Calculated properties

RhBaSi3 (I4mm); r²SCAN; unscreened free-carrier plasma energy ħω_p 4.08 eV; first (lowest) plasmon energy 14.63 eV; −ε_1/ε_2 at 633 nm 0.59; total solar absorptance of an opaque surface 40 %; daylight transmission at 10 nm thickness 38 %; hyperbolic spectral bandwidth Δ(ħω) 0.00 eV
Al5Rh6Sc (Cmmm); r²SCAN; imaginary dielectric function ε_2 (interband only) at 3 eV 12; imaginary dielectric function ε_2 (interband only) at 5 eV 8.5
LaSb3S6 (P2_1/m); r²SCAN+rVV10 shifted to the HSE06 gap; static refractive index n(0) 2.98; ε_∞ 8.91; index of refraction n for 589 nm light 3.43; Δn(λ → ∞) 0.308; optical anisotropy Δn (589 nm) 0.509; absorption threshold for vertical transitions at α = 1 μm⁻¹ 1.98 eV
InNa3Rb2O4 (Pnnm); r²SCAN; nearest-neighbour In–O distance 2.07 Å; nearest-neighbour Na–O distance 2.24 Å; nearest-neighbour Rb–O distance 2.93 Å
Rb2MgTe2O6 (R-3m); r²SCAN; m_e* 2.30 m₀
Ni7Ge2Si (I4/mmm); r²SCAN; plasma energy 4.16 eV; v_F,rms 4.28 ×10⁵ m/s; interconnect figure of merit ρλ 12.7 ×10⁻¹⁶ Ω m²; minimum plasma energy ħω_p 4.06 eV; highest plasma frequency ω_p in any direction 4.35 eV; figure of merit ρλ along the optimal transport axis 10.9 ×10⁻¹⁶ Ω m²
Pd5Sb (C2/m); r²SCAN; bulk modulus B 172 GPa
AlAg2KF6 (R-3); HSE; calculated minimum direct band gap 4.57 eV; bandgap calculated with spin–orbit coupling (SOC) 4.41 eV; calculated min. direct gap (incl. SOC) 4.41 eV
NpRb3Se4 (P2/c); r²SCAN+rVV10; m_e* (2° from [001]) 1.8 m₀; conduction-band effective mass along b 24 m₀; electron effective mass at 2° from the normal to the bc plane 35 m₀
NbTlK2O4 (Fmm2); r²SCAN; EFG V_zz (Nb) 1.57 ×10²¹ V/m²; niobium electric field gradient (EFG) asymmetry parameter 0.42; Nb quadrupolar coupling constant C_Q (absolute value) 12.2 MHz; highest nuclear quadrupole resonance frequency of niobium 2.00 MHz
FeNb2B2 (Cmmm); r²SCAN; maximum ρλ over the transport axes 25.7 ×10⁻¹⁶ Ω m²; spin polarization of the current -10 %
Al5Ir4Ti (P4/mmm); r²SCAN; elastic tensor component C11 385 GPa; elastic tensor component C12 105 GPa; elastic tensor component C13 150 GPa; elastic tensor component C33 235 GPa; elastic tensor component C44 141 GPa; elastic tensor component C66 125 GPa